binary-encounter-Bethe (BEB) theory on G0W0 levels//ωB97X-D3(BJ) predicts that gaseous SnO (name: tin monoxide) (remark: not checked against measurements) has an electron energy at the peak of the ionization cross section of 66 eV.
binary-encounter-Bethe (BEB) theory on G0W0 levels//ωB97X-D3(BJ) predicts that gaseous PH2(NiPr2) (name: (diisopropylamino)phosphine) (remark: not checked against measurements) has an electron energy at the peak of the ionization cross section of 70 eV.
binary-encounter-Bethe (BEB) theory on G0W0 levels//ωB97X-D3(BJ) predicts that gaseous SiCl2(py) (name: dichloro(pyridine)silicon) (remark: not checked against measurements) has an electron energy at the peak of the ionization cross section of 68 eV.
binary-encounter-Bethe (BEB) theory on G0W0 levels//ωB97X-D3(BJ) predicts that gaseous GaFBr2 (name: dibromofluorogallium) (remark: not checked against measurements) has an electron energy at the peak of the ionization cross section of 75 eV.
binary-encounter-Bethe (BEB) theory on Hartree-Fock orbitals with an ωB97M-V threshold predicts that gaseous Ge(Me-amd)2 (name: bis(N,N'-dimethylacetamidinato)germanium) (remark: not checked against measurements) has an electron energy at the peak of the ionization cross section of 74 eV.